Simulation summary

* MnMoN [P2/c]: PBE formation energy -0.24 eV per atom
* TaYO4 [C2/m], -3% uniaxial strain along [100]: PBE energy relative to the unstrained cell 7.531 meV/atom, uniaxial stress, positive in tension -4.997 GPa
* Zn3MgO4 [Cm]: r2SCAN density 4.981 g/cm³, mean distance to the nearest neighbour 1.967 Å, lattice constant a 10.39 Å, lattice constant b 6.493 Å, lattice constant c 5.621 Å, β of the conventional cell 90.08 °
* PtCoFe2 [Pmm2], +0.8% biaxial strain in the (001) plane: PBE lattice constant a 2.822 Å, lattice constant b 5.748 Å, lattice constant c 9.478 Å, density 11.85 g/cm³, mean distance to the nearest neighbour 2.479 Å, shortest distance from Co to its first shell of neighbours 2.416 Å